DFT results

Within RPBE//rev-vdW-DF2, adsorbed cyclo-CCCCH(O)CHCH on the (321) surface of molybdenum (remark: the same calculation in rev-vdW-DF2 missed its lab check) is found to have a formation energy referenced to gas-phase H<sub>2</sub>O, CH<sub>4</sub> and H<sub>2</sub> of 7.53 eV.
Within r2SCAN+rVV10//rev-vdW-DF2, SiH3SiH2 adsorbed on Ru(0001) precovered with 11.8 O per nm² (1.02 nm² cell) (remark: the same calculation in rev-vdW-DF2 missed its lab check on clean surfaces) is found to have a formation energy relative to SiH<sub>4</sub>(g) and H<sub>2</sub>(g) of -1.22 eV.
absorbed moisture (a single H2O, molecular or as two -OH groups) in low-density amorphous InGaZnO<sub>4</sub> at 5.24 g/cc (at a site beside a void where it rests at charge 0 as two hydroxyls, with O bonded to Ga at 1.97 Å, Zn at 2.06 Å, In at 2.42 Å, and O bonded to Ga at 1.96 Å, Ga at 1.98 Å, Fermi level at the conduction band minimum, against water vapour) was studied in r²SCAN (remark: a learned potential made the glass; not checked against measurements, and a related check on crystals missed; without dispersion; one site in one model), where its defect formation energy, q = 0 equals -1.31 eV.
oxygen vacancy in amorphous mixed In–Zn oxide, metal ratio In:Zn = 1:1 (4-site average, 2 In + 2 Zn around O, E<sub>F</sub> = E<sub>CBM</sub>, chemical potential from ½O<sub>2</sub>) was studied in HSE06 (remark: a learned potential made the glass; not checked against measurements; some of its traps are shallow in r2SCAN, and may ionise in a larger cell), where its defect formation energy, q = 0 equals 3.30 eV.
Within optB88-vdW//rev-vdW-DF2, Rh(acac) adsorbed on Rh(111) (acac: acetylacetonate) (remark: the same calculation in rev-vdW-DF2 missed its lab check) is found to have a formation energy (reference phases: Rh(s), CH<sub>4</sub>(g), H<sub>2</sub>O(g), H<sub>2</sub>(g)) of 5.25 eV.
H atom adsorbed on Ir(111) at a P precoverage of 5.0 nm⁻² (slab area 1.61 × 10⁻¹⁴ cm² per cell) was studied in optB88-vdW//rev-vdW-DF2 (remark: the same calculation in rev-vdW-DF2 missed its lab check on clean surfaces), where its formation energy relative to H<sub>2</sub>(g) equals -0.37 eV.
Within optB88-vdW//rev-vdW-DF2, SiClCH3 on Si-terminated tetragonal MoSi2(112) (remark: the same calculation in rev-vdW-DF2 missed its lab check) is found to have a reaction energy of formation from gaseous CH<sub>4</sub>, SiH<sub>4</sub>, HCl and H<sub>2</sub> of -1.36 eV.
Within DD-PBE0, interstitial O<sub>2</sub> in a-InGaZnO with In:Ga:Zn = 10:1:1 (at a site next to a void, relaxing in charge state 0 to triplet O<sub>2</sub> with one O–In bond of 2.64 Å and the other O not bonded to any metal, Fermi level at the CBM, relative to O<sub>2</sub> gas) (remark: a learned potential made the glass; not checked against measurements, and a related check on crystals missed; without dispersion; one site in one model; includes a lasting rearrangement of the glass) is found to have a defect formation energy, q = -2 of -0.24 eV.
Within rev-vdW-DF2, Rh(C<sub>2</sub>H<sub>5</sub>)Cl<sub>2</sub> on the mixed aluminum/rhodium-terminated RhAl (110) surface (remark: this method missed its lab check) is found to have a formation energy (reference phases: Rh(s), CH<sub>4</sub>(g), HCl(g), H<sub>2</sub>(g)) of -0.30 eV.
interstitial fluorine in amorphous Ga<sub>2</sub>O<sub>3</sub> (site occupied as fluoride at defect charge -1, F shared by two Ga cations 2.07 and 2.18 Å away, electron chemical potential at the CBM, ½F<sub>2</sub> reference state) was studied in HSE06 (relaxed in HSE06) (remark: a learned potential made the glass; not checked against measurements; one site in one model), where its defect formation energy, q = -1 equals -3.52 eV.
Within optB88-vdW//rev-vdW-DF2, SiHF surface species on a Mo<sub>3</sub>Si(110) slab with silicon termination (remark: the same calculation in rev-vdW-DF2 missed its lab check; some starts fell apart, so it may be short-lived) is found to have a formation energy referenced to gas-phase HF, SiH<sub>4</sub> and H<sub>2</sub> of -1.96 eV.
CHCHCCHCH adsorbed on the Si-terminated HfSi(210) surface (b < c < a) was studied in rev-vdW-DF2 (remark: this method missed its lab check), where its formation energy relative to CH<sub>4</sub>(g) and H<sub>2</sub>(g) equals 5.06 eV.